DFT results

- HfTiSi2S8 (#119), -1.5% [100] uniaxial strain: PET-MAD-S 1.6 (machine-learned potential) volume 20.1 Å3/atom
- CsNaAg2Te2 (P-3m1): DFT-HSE06 volume 31.6 Å3/atom